Simulation summary

According to r2SCAN+rVV10, GaEt3 adsorbed on amorphous HfO2 with 6.7 OH per nm² (coverage 0.84 per nm², intact) (remark: one small patch, and a learned potential made the glass) has a net Bader charge on the adsorbate of -0.07 e and a vacuum level shift on adsorption of 0.51 eV. At the ωB97M-V//ωB97X-D3(BJ) level, the gas-phase dissociative electron attachment e⁻ + HfF3(NMe2) → HfF3 + NMe2⁻ (remark: not checked against measurements) shows a thermochemical threshold energy at 0 K of 3.66 eV. According to ωB97M-V/SMD//B3LYP-D4, Si-N bond breaking by acid hydrolysis (H3O⁺ in water, Si3N4 cluster model Si(NHSiH3)2(OH)-NHSiH3) (3 further explicit waters, etchant at 1 mol/L, associative path) (remark: this method missed its lab check; ωB97M-V's Si-N barriers are far below those from measured etch rates) has a gas-phase electronic part of the Gibbs energy barrier at 25 °C of -69.2 kJ/mol, a continuum solvation part of the Gibbs energy barrier at 25 °C of 39.2 kJ/mol, a zero-point part of the Gibbs energy barrier at 25 °C of 18.8 kJ/mol, a thermal enthalpy part of the Gibbs energy barrier at 25 °C of -3.7 kJ/mol and an entropic (-TΔS) part of the Gibbs energy barrier at 25 °C of 62.3 kJ/mol. According to r2SCAN with HSE06 band edges, a Co interstitial (Co_i) in cubic diamond (C) (in the growth that favours it most, with chemical potentials relative to the elements of 0 eV for Co) (remark: a lower state may be missing; an unsure finite-size correction; not checked against measurements) has a formation energy with Fermi level at valence band top (charge +2) of 13.27 eV. At the r2SCAN level, H_i point defect near the interface of a-Al2O3 on a-InGa3Zn2O8 (0.6 Å into the amorphous InGa3Zn2O8 from interface 1, bonded to 1 O at charge +1, bonded to 1 Zn at charge -1) (remark: one site in one model; one charge is only metastable; the same calculation in HSE06 missed its lab check) shows a transition level above valence band of amorphous InGa3Zn2O8 (+1/0) of 4.22 eV. At the rev-vdW-DF2 level, Rh_6/TiO2(110) (rutile, clean surface) (unreacted with the surface) (remark: the same calculation in r2SCAN+rVV10 missed its lab check; depends on the slab's thickness) shows an energy of the heaped or upright form less the flat-lying form of -1.57 eV. At the rev-vdW-DF2//r2SCAN+rVV10 level, the reaction O-H* + RuCpEt(CO)2 → O-Ru(C5H5)(CO)2* + C2H6 (first ligand exchange) on hydroxylated α-cristobalite SiO2(101) with 4.9 single silanols per nm² (1.63 nm² cell) (remark: not checked against measurements) shows an adsorption energy before reaction (negative if bound) of -0.61 eV, a reaction energy (from the separated reactants to the separated products) of -0.61 eV, a reaction energy (from the separated reactants to the separated products, at the best site found) of -0.67 eV, a reaction energy (from the separated reactants to the adsorbed products, before desorption) of -0.79 eV and a desorption energy of the gaseous product of 0.18 eV. At the r2SCAN level, polar orthorhombic (Pca21) ZrO2 with Ga on 3.12% of the cation sites and F on 1.56% of the anion sites (stress-free, one quasi-random Zr31GaO63F cell, uniform polarization reversal with the polar and spacer layers swapping roles) (remark: not checked against measurements; another path to the same state is lower) shows a switching barrier of 73.5 meV per formula unit. According to BEEF-vdW on rescaled rev-vdW-DF2 geometries, N penetration into stepped Ir(211) (1.4 N atoms/nm², from its most stable site on the surface to that up to 2.15 Å deep) has an overall barrier (without zero-point energy) of 2.32 eV. At the RPBE//rev-vdW-DF2 level, the elementary step SiH3* → SiH2* + H* at the Ni/Si-terminated (111) surface of NiSi (remark: not checked against measurements) shows a reaction energy (each species adsorbed separately) of -0.40 eV. According to transition-state theory on RPBE//r2SCAN+rVV10, the reaction CH3* + H* → CH4(g) (recombinative desorption) at two neighbouring top atoms (Si-CH3 and Ge-H) on Si(111) with H termination away from the reaction site (1.15 nm² cell) (remark: r2SCAN+rVV10 missed its lab check on barriers; a state with two lone dangling bonds may have a lower, spin-polarized form) has a log10 of the rate constant of crossing the barrier in s⁻¹ (400 °C) of -6.0, a log10 of the rate constant of crossing the barrier in s⁻¹ (600 °C) of -1.6, a log10 of the rate constant of crossing the barrier in s⁻¹ (800 °C) of 1.2 and a log10 of the rate constant of crossing the barrier in s⁻¹ (1000 °C) of 3.1. According to ωB97M-V//ωB97X-D3(BJ), the gas-phase dissociative ionization e⁻ + CH2OMe → OCH3⁺ (rearranged) + CH2 + 2 e⁻ (parent molecule: methoxymethyl radical) (remark: not checked against measurements) has a thermochemical threshold energy at 0 K of 11.32 eV. According to r2SCAN+rVV10, wurtzite ZnO with Mg on 50% of the cation sites ((0001) film at 0% biaxial strain, one quasi-random Zn24Mg24O48 cell) has a density of 4.311 g/cm³, an effective polar phonon frequency (perpendicular to c) of 463 cm-1 and an effective polar phonon frequency (along c) of 419 cm-1. According to optB88-vdW//rev-vdW-DF2, the adsorbed Ta(CH3)Cl species on the N-terminated (10-11) facet of ε-phase TaN (remark: the same calculation in rev-vdW-DF2 missed its lab check) has a formation energy (against Ta(s), CH4(g), HCl(g) and H2(g)) of -1.88 eV. According to r2SCAN, the Nb impurity in the bcc-Mo Σ3(110) twist GB (substituting on the most open Mo site, one solute atom per 0.84 nm²) (remark: this method missed its lab check) has a segregation energy from a substitutional site in bulk Mo (negative if bound) of 0.06 eV. At the r2SCAN level, Cu diffusing along the (11-24)[1-100] STGB of hcp Ru (remark: this method missed its lab check) shows an energy of the substitutional Cu above the most stable state of Cu there of 0.00 eV, an energy of the pair of substitutional Cu and a vacancy on Ru sites above the most stable state of Cu there of 1.44 eV and an energy of the Cu interstitial or interstitialcy above the most stable state of Cu there of 0.52 eV.